First-principles data

Crystal; System; Method; Remark; Oxygen K-edge XAS onset (0.25 Mb cross-section threshold) [eV]; Intensity-weighted mean energy of the O K-edge absorption (528–548 eV) [eV]; O K-edge XAS peak position (1st of 3 peaks) [eV]; hν at the 2nd of 3 O K-edge absorption maxima [eV]; O K-edge absorption peak energy (3rd of 3 peaks) [eV]
a-In-Zn-O (cation ratio In:Zn = 2:1); O atom (neighbours Zn at 2.07 Å (which has 4 O), In at 2.12 Å (4 O), In at 2.17 Å (6 O), In at 2.24 Å (6 O)), defect-free, quenched sample 1, 1 eV broadening, energy scale calibrated to ZnO's measured peak; LAK with a full core hole on r²SCAN geometries; "such values missed their lab check; a learned potential made the glass"; 531.73; 538.21; 534.3; 537.8; 544.4